First-principles data

SrPtPb (P2$_1$3, #198), +1.5% biaxial strain in the (001) plane by TASK → calculated E$_g$ 0.00 eV
SnSiGeO6 (P1) by HSE06@PBE → calculated E$_g$ 4.87 eV
SrMgSb (I4/mmm, #139) by vdW-DF-cx → calculated E$_g$ 0.00 eV
As$_2$S$_2$Se (R3m, #160), -0.5% biaxial strain in the (0001) plane by HLE17 → calculated E$_g$ 1.19 eV [observed: unstrained As2S2Se (amorphous): optical gap = 2.1 eV]
ordered MoTe$_{1.25}$S$_{0.75}$ (Cm, #8), +3% shear strain between [001] and [010] by HSE → calculated E$_g$ 1.07 eV
LiCaCl$_3$ (Cmc2$_1$, #36), +3.38% shear strain between [001] and [010] by LDA → calculated E$_g$ 5.07 eV
Sr$_3$In$_2$O$_6$ (I4/mmm, #139), +0.75% biaxial strain in the (001) plane by r²SCAN → calculated E$_g$ 1.39 eV
CuN$_2$ (R$\bar{3}$m, #166) by LDA → calculated E$_g$ 0.00 eV
Rb$_3$Cs$_3$Cd$_6$AsP$_5$ (P31m, #157), -2.25% uniaxial strain along [1-100] by r²SCAN → calculated E$_g$ 0.48 eV
CoNiAlSi2 (Cm) by HSE → calculated E$_g$ 0.00 eV
Ba2AgCd4Al3 (P-4m2) by HSE → calculated E$_g$ 0.00 eV
Cu$_8$GaGe$_2$ (Immm, #71), on the lattice of Ni8GaGe2 by HSE → calculated E$_g$ 0.00 eV
Au$_2$CuBiO$_4$ (P1, #1) by PBE0 → calculated E$_g$ 1.64 eV
zinc germanium arsenide (Ama2, #40) by LDA → calculated E$_g$ 0.00 eV [observed: ZnGeAs2 (chalcopyrite, I-42d): band gap = 1.15 eV (at Γ)]
ordered In$_{0.5}$Ga$_{0.5}$Al$_4$As$_2$Bi$_3$ (Pm, #6) by WC → calculated E$_g$ 0.00 eV
GeCO$_4$ (I$\bar{4}$, #82) by GW (G₀W₀@HSE06) → calculated E$_g$ 8.58 eV
C$_8$H$_8$BrNO$_2$ (P2$_1$, #4), at 2 GPa by LDA → calculated E$_g$ 2.25 eV
Co$_9$AgCu$_2$ (P$\bar{1}$, #2), -1% biaxial strain in the (001) plane by GGA-PBEsol → calculated E$_g$ 0.00 eV
WPdSi (Pnma, #62), on the lattice of TiPdSi by GGA-PBEsol → calculated E$_g$ 0.00 eV
AuAsS (Pca2$_1$, #29) by MS-PBEl → calculated E$_g$ 0.60 eV
ordered In$_{0.25}$Ga$_{0.75}$As$_{0.25}$P$_{0.25}$Sb$_{0.5}$ (I2$_1$2$_1$2$_1$, #24) by evGW0@r2SCAN → calculated E$_g$ 0.78 eV
C$_6$H$_8$Al$_2$O$_4$ (P$\bar{1}$, #2), at 4.5 GPa by HSE06+D3(BJ) → calculated E$_g$ 3.44 eV
ordered ScAl$_{0.5}$In$_{0.5}$S$_3$ (Cm, #8), on the lattice of Sc2AlInSe6 by HSE06+D3(BJ) → calculated E$_g$ 2.05 eV
Mo$_4$AuGeC$_2$ (P$\bar{6}$m2, #187), -0.8% uniaxial strain along [11-20] by LDA → calculated E$_g$ 0.00 eV